r2SCAN molecular dynamics predicts that the Sb primary knock-on atom (PKA) in GaSb (#216) (bonded to 4 Ga, 144-atom cell at 0 K, kicked about 3° off [-1-1-1], 3° from pointing at a bonded neighbour, on a line that passes 0.1 Å from the Ga atom 2.6 Å ahead) (remark: not checked against measurements) has an energy stored in the relaxed damage (after a recoil of 8.29 eV) of 4.07 eV.

PBEsol on r2SCAN geometries predicts that the Te primary knock-on atom (PKA) in Sb$_{2}$Te$_{3}$ (tetradymite structure, bonded to 6 Sb, 140-atom cell at 0 K, at r2SCAN+rVV10's lattice, kicked about 3° off the line of one of its bonds, towards that neighbour, 3° from pointing at a bonded neighbour, 132° from the c axis, on a line that passes 0.2 Å from the Sb atom 3.2 Å ahead, one trajectory after a recoil of 9.09 eV) (remark: not checked against measurements) has an energy stored in the relaxed damage of 0.99 eV.

RPBE on r2SCAN geometries gives a recoiling As atom in InGaAs2 (CuAu-ordered zinc blende structure, bonded to 2 Ga and 2 In, 144-atom cell at 0 K, kicked along [1 -0.03 0.14], 47° from pointing at a bonded neighbour, on a line that passes 1.8 Å from the Ga atom 4.5 Å ahead, one trajectory after a recoil of 11.9 eV) (remark: not checked against measurements) an energy stored in the relaxed damage of 5.00 eV.

r2SCAN meta-GGA gives a recoiling O atom in InGaZnO4 (layered, Ga/Zn-ordered structure, axes b < a < c, bonded to 2 Ga and 2 Zn, 182-atom cell at 0 K, kicked along [-0.03 -1 -0.16], 44° from pointing at a bonded neighbour, on a line that passes 0.7 Å from the Ga atom 3.9 Å ahead, one trajectory after a recoil of 17.2 eV) (remark: not checked against measurements) an energy stored in the relaxed damage of 6.19 eV.